First-principles data

Q: What does r²SCAN give for Hf4PdAu [P4/mmm, No. 123]?
A: The field gradient Vzz (Pd) is -6.55 ×10²¹ V/m², the field gradient's asymmetry (Pd) is 0.00, the quadrupole coupling size (Pd) is 105 MHz and the highest NQR line (Pd) is 31.4 MHz.